According to DFT-HSE06, Ti on Ge's site in diamond-cubic Ge (space group Fd-3m) (neutral) (remark: from a small supercell, whose images affect the defect strongly) has a distance from Ti to Ge (the 4 nearest Ge) of 2.52 Å and a stretching force constant between Ti and Ge (the 4 nearest Ge) of 7.6 eV/Å².